## a-InGaZnO₄ at a low density of 5.24 g/cm³, Ga atom (bonded to 4 O at 1.82 to 1.88 Å), undefected host, quenched structure no. 6
DFT (r2SCAN) results
remark: such values missed their lab check; a learned potential made the glass
⁷¹Ga quadrupole coupling C_Q (eQV_zz/h): 11.5 MHz
EFG asymmetry parameter η: 0.69